WC run on CsScTe₂ in Ama2, No. 40 finished: calculated band gap Eg = 1.5 eV
SCAN+rVV10 run on Bi₂AsSe₂ in C2/m, No. 12 finished: calculated band gap Eg = 0.0 eV
vdW-DF-cx run on La₄Ir₃Ge in Pmm2, No. 25, at 3 GPa finished: calculated band gap Eg = 0.0 eV
HISS run on Ni4S in P-421c finished: calculated band gap Eg = 0.0 eV
PBEsol+D3 run on C₇H₁₃Cl₂N in P2₁2₁2₁, No. 19, at 2 GPa finished: calculated band gap Eg = 4.9 eV
HSE06 hybrid DFT run on Pd2BiTe in P-6m2 finished: calculated band gap Eg = 0.0 eV
GLLB-SC run on SO2 in P42/mbc finished: calculated band gap Eg = 6.7 eV
HSE03 run on HfPdSi in Pnma, No. 62, -1.5% biaxial strain in the (001) plane finished: calculated band gap Eg = 0.0 eV
HSE06 hybrid DFT run on SrHOF in P6₃mc, No. 186, +4.5% shear strain between [1-100] and [11-20] finished: calculated band gap Eg = 6.4 eV
DFT (PBEsol) run on LiZrNiIn in F-43m, No. 216 finished: calculated band gap Eg = 0.7 eV
r2SCAN meta-GGA run on Y₃Co₂Sn₃ in C2/m, No. 12, -2.25% biaxial strain in the (001) plane, other dimensions held finished: calculated band gap Eg = 0.0 eV
optB88-vdW run on Ta₃VCo₂ in Fmm2, No. 42 finished: calculated band gap Eg = 0.0 eV